Computed values

rev-vdW-DF2 run on bare Al(111), ordered monolayer of the phosphonic acid C11H25O4P (R-PO(OH)2 → RPO3H* + ½ H2, R = 11-hydroxyundecyl), 4.84 molecules per nm², 1 per cell (remark: not checked against measurements) finished: surface work function prior to functionalisation = 4.32 eV
optB88-vdW on rev-vdW-DF2 geometries run on pristine Cu(100), ordered monolayer of the alcohol C10H5F17O (R-OH → RO* + ½ H2, R = 1H,1H,2H,2H-perfluorodecyl), grafting density 2.63 molecules/nm², 1 per simulation cell (remark: not checked against measurements; noisy by about 0.05 eV) finished: surface work function prior to functionalisation = 4.84 eV
optB88-vdW on rev-vdW-DF2 geometries run on uncoated NiAl(110) substrate, ordered monolayer of the thiol C2H6S (R-SH → RS* + ½ H2, R = ethyl), grafting density 3.46 molecules/nm², 2 per simulation cell (remark: not checked against measurements; noisy by about 0.05 eV) finished: surface work function prior to functionalisation = 4.89 eV
rev-vdW-DF2 run on pristine Ir(111), ordered monolayer of the alkyne C12H5F17 (R-C≡CH → RCC* + ½ H2, R = 1H,1H,2H,2H-perfluorodecyl), grafting density 3.14 molecules/nm², 2 per simulation cell (remark: not checked against measurements) finished: surface work function prior to functionalisation = 5.79 eV